Compound, Symmetry, System, Functional, Remark, Total spin magnetic moment of the cell [Bohr magnetons], Maximum local spin moment [Bohr magnetons]
InGa4AlP6, R3, "Pb substituting for Ga (site 1 of 2), 1 in 8", GGA-PBE, doubtful, 0.228, 0.055
monoclinic In3Sc4N7, "C2/m, no. 12", "neutral indium vacancy (site 2 of 2), 28-atom cell", GGA-PBE, "doubtful: the moment doesn't fit the electron count, so bands are partly filled on this k-mesh", 2.029, 0.224